DFT results

Task: estimate the optB88-vdW result for MgZnV2F10 (space group C2, no. 5).
Answer: magnetization M 0.29 Bohr magnetons per atom

Task: estimate the r2SCAN meta-GGA result for LiYV3O8 (space group P3m1, no. 156).
Answer: magnetization M 0.23 Bohr magnetons per atom

Task: estimate the DFT (PBEsol) result for W5Co (space group Cmmm, no. 65) (P = 2.5 GPa).
Answer: magnetization M 0.26 Bohr magnetons per atom

Q: What does DFT (PBEsol) give for cubic cobalt(II) oxide (space group Fm-3m, no. 225) (remark: not the ground state)?
A: The magnetization M is 1.32 Bohr magnetons per atom.